Q: What does r2SCAN+SOC give for substitutional Zn (Zn_Ru) in hcp ruthenium metal (1 in 36)?
A: The density of electronic states g(E) within roughly 0.4 eV on either side of the Fermi level is 0.804 states/eV per atom.

Q: What does LDA give for Ta5Ga2C3 (R-3m)?
A: The density of electronic states g(E) within roughly 0.4 eV on either side of the Fermi level is 0.284 states/eV per atom.

Task: estimate the r2SCAN result for a neutral Mg-on-Ge antisite defect (Mg_Ge) in Mg2Rh3Ge2 (No. 166) (28-atom cell).
Answer: density of electronic states g(E) within roughly 0.4 eV on either side of the Fermi level 0.405 states/eV per atom

Task: estimate the r2SCAN result for a N dopant on an O site (N_O) in Ba4In2O (No. 11) (1 in 4).
Answer: density of electronic states g(E) within roughly 0.4 eV on either side of the Fermi level 0.716 states/eV per atom

Q: What does PBEsol give for Ca2Ta2NiPd11 (No. 139)?
A: The density of electronic states g(E) within roughly 0.4 eV on either side of the Fermi level is 0.637 states/eV per atom and the mixing energy relative to CaTaPd6 and CaTaNi6 in the P4/mmm structure is 35.84 meV atom⁻¹.

Task: estimate the revTPSS result for a neutral missing Ru atom (v_Ru) (14-fold site) in Ru3GeSi2 (No. 123) (24-atom cell).
Answer: density of electronic states g(E) within roughly 0.4 eV on either side of the Fermi level 0.275 states/eV per atom

Q: What does r2SCAN give for a Zn dopant on a Ge site (Zn_Ge) (next to 1 Ge, 2 Ir and 1 Rh) in Ca2IrRhGe4 (No. 38) (1 in 16)?
A: The density of electronic states g(E) within roughly 0.4 eV on either side of the Fermi level is 0.384 states/eV per atom.

Task: estimate the LDA result for a neutral missing Pt atom (v_Pt) (site 3 of 3) in HfPt3Se5Te3 (No. 156) (36-atom cell).
Answer: density of electronic states g(E) within roughly 0.4 eV on either side of the Fermi level 0.374 states/eV per atom

Q: What does PBEsol give for an Ag dopant on a Pt site (Ag_Pt) in PtAu2Zn (No. 119) (1 in 8)?
A: The density of electronic states g(E) within roughly 0.4 eV on either side of the Fermi level is 0.262 states/eV per atom.

Q: What does PBEsol give for La5Rh2In (No. 69)?
A: The density of electronic states g(E) within roughly 0.4 eV on either side of the Fermi level is 1.050 states/eV per atom.

Task: estimate the PBEsol result for a neutral missing Fe atom (v_Fe) (next to 6 Fe, 4 Ti and 4 Zr) in ZrTi2Fe3 (No. 123) (54-atom cell) (remark: doubtful).
Answer: density of electronic states g(E) within roughly 0.4 eV on either side of the Fermi level 0.546 states/eV per atom

Q: What does r2SCAN give for the neutral N interstitial (N_i) in MoIr6Rh (No. 187) (24-atom cell)?
A: The density of electronic states g(E) within roughly 0.4 eV on either side of the Fermi level is 0.872 states/eV per atom.

Q: What does PBEsol give for a neutral Ti vacancy in LaTiAlGe2 (I-4m2) (25-atom cell)?
A: The density of electronic states g(E) within roughly 0.4 eV on either side of the Fermi level is 0.656 states/eV per atom.

Task: estimate the LDA result for a neutral Y-on-Bi antisite defect (Y_Bi) in YGeBi (No. 63) (30-atom cell).
Answer: density of electronic states g(E) within roughly 0.4 eV on either side of the Fermi level 0.423 states/eV per atom

Task: estimate the mBEEF result for a Sn dopant on a Ga site (Sn_Ga) in Sr2RuGa6 (No. 147) (1 in 18).
Answer: density of electronic states g(E) within roughly 0.4 eV on either side of the Fermi level 0.422 states/eV per atom

Task: estimate the r2SCAN+SOC result for Sn3Si4C3 (No. 1).
Answer: density of electronic states g(E) within roughly 0.4 eV on either side of the Fermi level 0.179 states/eV per atom